Computed values

r2SCAN+U+rVV10 gives ordered Cs0.5K0.5FeCl4 [#12] a hole mass (at 10° from the normal to the bc plane) of 2.2 m_e, a hole mass (along b) of 4.4 m_e and a hole mass (at 10° from c) of 11 m_e.

r2SCAN+U gives As2 Ni1 O7 Zn1 [#14] a hole mass (at 9° from a) of 5.4 m_e, a hole mass (along b) of 5.7 m_e and a hole mass (at 9° from the normal to the ab plane) of 15 m_e.

DFT-r2SCAN predicts that Ge1 K2 O4 Zn1 [#29] has a hole mass (along b) of 31 m_e, a hole mass (along c) of 31 m_e and a hole mass (along a) of 49 m_e.

r2SCAN+rVV10 gives Br3 Li2 Rb1 [#71] a hole mass (along b) of 0.70 m_e, a hole mass (along c) of 1.6 m_e and a hole mass (along a) of 2.0 m_e.

DFT-r2SCAN predicts that Ba2 O4 Pt1 [#142] has a hole mass (in the ab plane) of 1.3 m_e and a hole mass (along c) of 9.8 m_e.

r2SCAN+rVV10 predicts that C18H10F8 [#2] has a hole mass (at 15° from the normal to the bc plane) of 1.2 m_e and a hole mass (at 7° from [1−1−1]) of 6.2 m_e.

r2SCAN+rVV10 gives Rb2PtI4Cl2 [C2/m] a hole mass (along b) of 0.52 m_e, a hole mass (along c) of 0.62 m_e and a hole mass (normal to the bc plane) of 10 m_e.

r2SCAN+rVV10 gives C32H28F6N8O4Zn [#2] a hole mass (at 6° from [1−10]) of 15 m_e and a hole mass (at 9° from c) of 23 m_e.

r2SCAN+rVV10 gives HfSnS3 [Pnma] a hole mass (along a) of 0.52 m_e, a hole mass (along b) of 0.80 m_e and a hole mass (along c) of 1.2 m_e.

r2SCAN+rVV10 predicts that KLu(C2O4)2·4H2O [#88] has a hole mass (in the ab plane) of 3.4 m_e and a hole mass (along c) of 28 m_e.

DFT-r2SCAN gives Au1 F6 Sr1 [#2] a hole mass (at 4° from [111]) of 5.0 m_e and a hole mass (at 7° from [11−1]) of 28 m_e.

DFT-r2SCAN gives Cu2 H1 O5 V1 [#19] a hole mass (along a) of 9.9 m_e and a hole mass (along b) of 44 m_e.

r2SCAN+U predicts that Cr1 O8 P2 Y1 [#164] has a hole mass (in the ab plane) of 4.7 m_e.

r2SCAN+rVV10 predicts that C12H12AgCuN3O7 [#2] has a hole mass (along [1−10]) of 8.5 m_e, a hole mass (at 11° from [110]) of 21 m_e and a hole mass (at 10° from the normal to the ab plane) of 49 m_e.

DFT-r2SCAN gives M'-type TmTaO4 a hole mass (at 36° from c) of 1.4 m_e, a hole mass (along b) of 3.3 m_e and a hole mass (at 36° from the normal to the bc plane) of 4.3 m_e.

r2SCAN+rVV10 gives As1 Cs1 Cu1 K1 [#11] a hole mass (along b) of 0.79 m_e, a hole mass (at 3° from a) of 1.0 m_e and a hole mass (at 3° from the normal to the ab plane) of 2.6 m_e.

r2SCAN+rVV10 predicts that Ag1 Bi1 Br4 [#10] has a hole mass (along b) of 1.2 m_e, a hole mass (along [101]) of 1.7 m_e and a hole mass (at 3° from [10−1]) of 18 m_e.

DFT-r2SCAN predicts that Ca1 Mg3 O4 [#65] has a hole mass (along a) of 0.89 m_e, a hole mass (along b) of 3.2 m_e and a hole mass (along c) of 3.2 m_e.

r2SCAN+rVV10 predicts that InF [P63/m] has a hole mass (in the ab plane) of 1.0 m_e and a hole mass (along c) of 0.22 m_e.

r2SCAN+rVV10 predicts that Sb2Se3 [Fdd2] has a hole mass (along b) of 0.059 m_e, a hole mass (along a) of 0.58 m_e and a hole mass (along c) of 0.67 m_e.

DFT-r2SCAN predicts that Cu2 Ir1 Na3 O6 [#12] has a hole mass (along b) of 1.2 m_e and a hole mass (along a) of 1.3 m_e.

r2SCAN+rVV10 predicts that C40H28CuN2O6 [#2] has a hole mass (at 8° from a) of 28 m_e.

r2SCAN+rVV10 predicts that CH7NO [#61] has a hole mass (along a) of 4.2 m_e, a hole mass (along b) of 10 m_e and a hole mass (along c) of 13 m_e.

DFT-r2SCAN predicts that LiSr2RuN4 [P21/m] has a hole mass (along b) of 1.7 m_e, a hole mass (at 6° from c) of 8.2 m_e and a hole mass (at 6° from the normal to the bc plane) of 32 m_e.